Calculated properties

DFT-r2SCAN gives a dilute Cr impurity in triiron silicide (Fe3Si) (Fm-3m) (remark: it replaces Fe) a solution energy referenced to the solute chemical potential at saturation of 0.09 eV, a volume change of the host lattice of 1.1 Å³ per solute atom and an impurity magnetic moment of -2.6 Bohr magnetons.
r²SCAN+U gives the Co2IrO6(110) surface (P42/mnm) (terminated by O (out of 3 O) over 2 O (out of 3 O) and Co4Ir2O6, from the bulk band edges) an IP of 6.68 eV.